Simulation summary

According to RPBE ΔSCF on r2SCAN+rVV10 geometries, a surface Co atom (bonded to 9 Co, and to W of the adsorbate; 0.1 Å below the adsorbate-free surface's top heavy atom) beside the adsorbed product of the step WF6 → WF5* + F* on uncovered (0001) face of cobalt (coverage 1.19 per nm²) (remark: its lab check passed, but had no case like this; its calibration, in a metal, may not carry over; the product may have lower forms; about the mean of a spin-split line) has a Co 2p3/2 BE (vs. EF, one-point calibration to experiment) of 778.60 eV.